DFT results

crystal	symmetry	system	functional	remark	formation energy [eV]
Sn2Pt2SSe7	No. 1	neutral S antisite on the Sn site (SSn), 36-atom supercell, referenced to the pure elements	rVV10	-	2.0
In4GaAsSb4	No. 160	neutral native As interstitial (As_i), 30-atom supercell, referenced to the pure elements	HSE06	doubtful: it includes the strain energy of another functional's geometry	2.3
Mg4RhPd2Ag	No. 166	neutral Rh vacancy defect (VRh), 32-atom supercell, referenced to the pure elements	HSE06	doubtful: it includes the strain energy of another functional's geometry	1.3
Sc4Ag2CuAl	No. 166	neutral Ag antisite on the Sc site (AgSc) (8-fold site), 32-atom supercell, referenced to the pure elements	WC	doubtful: it includes the strain energy of another functional's geometry	0.8